Computed values

r²SCAN+rVV10 run on C11H12Cl3N2O2PS (space group P-1, triclinic) finished: electron effective mass for density of states calculations = 6.6 m_e, Nc at 300 K = 4.2e+20 cm⁻³, energy separation to the next conduction band = 0.00 eV, effective mass of holes = 33 m_e, density of states effective mass of holes = 11 m_e, effective density of states in the valence band at 300 K = 9.2e+20 cm⁻³
DFT (r2SCAN) run on Y2MnCu3Ga4 (space group P-4m2, tetragonal) finished: shear modulus G = 44.9 GPa, tensile modulus = 117 GPa, Poisson coefficient = 0.30, mass per unit volume = 6.78 g/cc, bulk modulus = 97.6 GPa, universal elastic anisotropy (AU) = 0.35
r²SCAN shifted to the HSE06 gap run on LaGa2AlS6 (space group C2/c) finished: energy at which direct absorption first reaches 1 per micrometre = 3.36 eV, theoretical absorption onset energy minus bandgap = 0.13 eV, energy at which direct absorption first reaches 10 per micrometre = 3.84 eV, optical absorption coefficient for vertical transitions at a wavelength of 589 nm = 0.00 per μm, photovoltaic efficiency limit of a 0.5 μm film from direct optical transitions = 1.7 %
DFT (r2SCAN) run on LaRuRhB2 (space group F222) finished: stiffness matrix element C44 = 50.7 GPa, stiffness matrix element C55 = 83.5 GPa, stiffness matrix element C66 = 62.5 GPa
r²SCAN+rVV10 run on Ag2CdSnTe4 (space group I-42m, tetragonal) finished: ΔE(VB1–VB2) = 0.00 eV
DFT (r2SCAN) run on YScPd2 (space group P4/mmm, tetragonal) finished: Sc–Pd nearest-neighbor distance = 2.85 angstrom, Y–Pd nearest-neighbor distance = 3.04 angstrom
DFT (r2SCAN) run on VNi9In2 (space group P4/mmm, tetragonal) finished: magnetisation μ0M = 0.059 T, spin polarization at the Fermi level = -69 %
r²SCAN+rVV10 run on Cs2Li2NpS4 (space group C2/m, monoclinic) finished: mean Bader charge on cesium atoms = 0.79 e, mean Bader charge on lithium atoms = 0.87 e, mean Bader charge on neptunium atoms = 2.05 e, mean Bader charge on sulfur atoms = -1.34 e
r²SCAN+rVV10 run on Cs2LiLuAs2 (space group Ibam, orthorhombic) finished: heat of formation = -0.98 eV per atom
DFT (r2SCAN) run on VPd6Bi (space group P4/mmm) finished: occupation n_3d per V atom = 3.6, mean energy of the filled vanadium 3d states measured from the Fermi level = -1.93 eV, occupation n_4d per Pd atom = 9.3, mean energy of the filled palladium 4d states measured from the Fermi level = -3.00 eV, occupation n_6s per Bi atom = 1.7, mean energy of the filled bismuth 6s states measured from the Fermi level = -11.42 eV
DFT (r2SCAN) run on VMnSi (space group P-62m, hexagonal) finished: heat of formation = -0.44 eV per atom
r²SCAN shifted to the HSE06 gap run on TlTa(AsO4)2 (space group P-3m1, trigonal) finished: energy at which direct absorption first reaches 1 per micrometre = 5.00 eV, theoretical absorption onset energy minus bandgap = 0.42 eV, energy at which direct absorption first reaches 10 per micrometre = 5.49 eV, optical absorption coefficient for vertical transitions at a wavelength of 589 nm = 0.00 per μm, photovoltaic efficiency limit of a 0.5 μm film from direct optical transitions = 0.0 %